Compound & Symmetry & Case & Functional & Remark & Result & expt. \\
\hline
HfTi$_2$Cr$_2$N$_5$ & R-3m & - & AM05+SOC & not the ground state & density of states within about 0.2 eV of the Fermi level 0.369 states/eV per atom; largest spin moment on one atom 2.353 μB; largest orbital moment on one atom, in size 0.026 μB & - \\
MgLaNi2Bi2 & P-3m1 & - & PET-OMat-S (machine-learned potential) & - & energy of formation -0.36 eV per atom & - \\
ZrTa$_2$Fe$_3$ & P4/mmm & - & PBEsol & - & volume 14.4 Å³ per atom & - \\
HfTaTi$_2$O$_8$ & C2/m & - & CHGNet 0.3.0 (machine-learned potential) & - & volume 11.6 Å³ per atom & - \\
MgCuS$_2$ & P3m1 & - & PET-MAD-S 1.6 (machine-learned potential) & - & lowest optical phonon at the zone centre (negative if imaginary) 77.54 cm⁻¹ & - \\
RuPd$_2$NiSi$_4$ & Pm & uniaxially strained by +0.5% along [010] & HSE06 & - & density of states within about 0.2 eV of the Fermi level 0.145 states/eV per atom & - \\
Ni4V2Ge5 & Ibam & +1% uniaxial strain along [100] & HSE06 & - & calculated band gap 0.00 eV & - \\
CoSn & C2/m & - & AM05 & - & density of states within about 0.2 eV of the Fermi level 0.779 states/eV per atom & - \\
Sn$_2$Ge$_3$ & R3m & - & PBEsol & - & energy of formation 0.04 eV per atom & - \\
CsK$_2$I$_3$ & P-3m1 & - & r2SCAN & - & bulk modulus 11 GPa & - \\
Zr$_2$CoNi & Amm2 & uniaxially strained by -3% along [001] & TPSS & - & calculated band gap 0.00 eV & - \\
PbCdSe$_2$ & P3m1 & - & CAM-B3LYP & - & calculated band gap 3.69 eV & - \\
Zr$_3$IrCoNiAl$_3$ & P-6 & - & MS0 & doubtful: it includes the strain energy of another functional's geometry & energy of formation -0.76 eV per atom & - \\
SrN$_6$ & P2$_1$/m & - & r2SCAN & - & lattice constant a 5.305 Å; lattice constant b 4.039 Å; lattice constant c 9.441 Å; density 2.852 g/cm³; mean distance to the nearest neighbour 1.393 Å; β of the conventional cell 98.78 ° & SrN6 (Fddd): density 2.73 g/cm³ \\
TiNi$_6$Ga & P4/mmm & - & PBEsol & - & density of states within about 0.2 eV of the Fermi level 0.783 states/eV per atom & - \\
BaNiTe$_2$O$_8$ & R-3 & - & PBEsol & - & volume 14.1 Å³ per atom & - \\
CdAg3 & P63/mmc & -0.75% biaxial strain in the (0001) plane & CHGNet 0.3.0 (machine-learned potential) & - & volume 18.6 Å³ per atom & - \\
CsKInBi & R3m & - & LDA & - & mean electron mass 0.42 electron masses & - \\
ZnTaNi$_2$ & P4/mmm & - & HSE06 & - & energy of formation -0.19 eV per atom & - \\
ZnWO4 & P2/c & +1% uniaxial strain along [001] & PBEsol & - & energy relative to the unstrained cell 0.628 meV/atom; uniaxial stress, positive in tension 2.004 GPa & - \\
alpha-arsenic(III) telluride & - & - & M06-2X & - & calculated band gap 2.49 eV & band gap 1.0 eV (298 K) \\
Na$_2$OsCl$_6$ & R-3 & (0001) in-plane biaxial strain of -0.5% & r2SCAN+rVV10 & - & density 3.554 g/cm³; mean distance to the nearest neighbour 2.435 Å; shortest distance from Os to its first shell of neighbours 2.343 Å; longest distance from Os to its first shell of neighbours 2.343 Å; strain normal to the (0001) plane 0.383 % & - \\
wolframite-type ScNbO4 & P2/c & - & r2SCAN & - & bulk modulus 179 GPa & - \\
Pt$_8$Sn & I4/mmm & (110) in-plane biaxial strain of +0.8% & r2SCAN & - & strain normal to the (110) plane -1.129 % & - \\